Computed values

Within r2SCAN, monoclinic intermetallic Mg8Zn2Sn in C2/m, #12 is found to have a formation energy per atom of -0.1 eV atom⁻¹.